{"compound": "clean TiN(100) versus NH₂/NH-terminated amorphous Si₃N₄ (4.3 and 4.3 nm⁻², respectively)", "system": "initial uptake of tricarbonyl(trimethylenemethane)ruthenium after the inhibitor butanethiol (100 Pa; a full layer wherever it stays), precursor at 10 Pa", "method": "transition-state theory on rev-vdW-DF2//r²SCAN+rVV10 (no better than guessing on published processes)", "remark": "this method missed its lab check on sticking probabilities; first steps on ideal surfaces, not a film's selectivity; one patch of a glass that a learned potential made; the limits are for a further step that takes 1 s or no time; the slab has a lower form; this approach missed its lab check on selectivity; uptake on TiN(100) may be too low", "lower limit of lg(r_TiN(100)/r_Si₃N₄) at 150 °C": -57.2, "lower limit of lg(r_TiN(100)/r_Si₃N₄) at 250 °C": -46.6, "lower limit of lg(r_TiN(100)/r_Si₃N₄) at 350 °C": -39.4, "upper estimate of the log10 relative uptake rate, TiN (100) versus Si₃N₄, at 150 °C": -52.0, "upper estimate of the log10 relative uptake rate, TiN (100) versus Si₃N₄, at 250 °C": -41.1, "upper estimate of the log10 relative uptake rate, TiN (100) versus Si₃N₄, at 350 °C": -34.8}